Simulation summary

Crystal  Space group  Theory  Energy relative to the zinc blende structure [meV/atom]
rock-salt SiC  Fm-3m  non-SCC DFTB (tight binding)  901.1